Computed values

* amorphous 2:1:1 indium-gallium-zinc oxide, O atom (bonded to 4 In at 2.15 to 2.45 Å), undefected host, quenched structure no. 4: LAK on r²SCAN geometries (remark: such values missed their lab check; a learned potential made the glass) ¹⁷O NMR quadrupolar coupling parameter C_Q 2.49 MHz
* am-InGaZnO4, O atom (bonded to 3 In and 1 Zn; 2.64 Å from the defect) at an O vacancy (charge 0; the missing O was bonded to 3 In and 1 Zn; nearest metals Zn at 1.6 Å, In at 2.0 Å, In at 2.3 Å, In at 2.5 Å and Zn at 3.0 Å): r²SCAN (remark: such values missed their lab check; a learned potential made the glass) ¹⁷O NMR quadrupolar coupling parameter C_Q 1.67 MHz, EFG asymmetry parameter η 0.60